{"compound": "otherwise H-covered Si(001)-2×1", "system": "band of the bend of GeH bonded to Ge and two Si (2 modes per cell) at the reacting site after the step SnH4(g) → SnH3* + H* (at the two atoms of one dimer (bare Ge and bare Ge)), 2.4 nm² cell", "method": "GGA-PBEsol", "remark": "not checked against measurements; the product may have lower forms; rough, from few k-points", "IR intensity per cell summed over both in-plane directions [km/mol]": 650}